Simulation summary

HSE06 predicts that interstitial H near the interface of SiO2 on Si(110) (4.4 Å into the amorphous SiO2 from interface 1, bonded to 1 O at charge +1, bonded to 1 Si at charge -1) (remark: one site in one model; one charge is only metastable; its rebonding leaves an atom further out short of a bond; this method missed its lab check) has a 0/-1 CTL with respect to the VBM of Si of -0.43 eV, an energy from the 0/-1 defect level up to the conduction band minimum of silicon of 1.56 eV, an E(0/-1) − E_V, with E_V of amorphous SiO2 of 3.11 eV and a trap level (0/-1) below E_C of a-SiO2 of 4.36 eV.
HISS predicts that a near-interface Pt–H complex (Pt on the Si site) in Si4O5N2/Si(001) (Si side of interface 1, d = 3.4 Å) (remark: one site in one model; one charge is only metastable; not checked against measurements) has a -1/-2 CTL with respect to the VBM of Si of 1.59 eV.